crystal & system & functional & remark & dissociation energy D_0 [eV] \\
\hline
gas-phase dissociation GeF(dmamp)⁺ → GeF⁺ + dmamp & dmamp: 1-dimethylamino-2-methyl-2-propoxo & ωB97M-V//ωB97X-D3(BJ) & not checked against measurements & 4.02 \\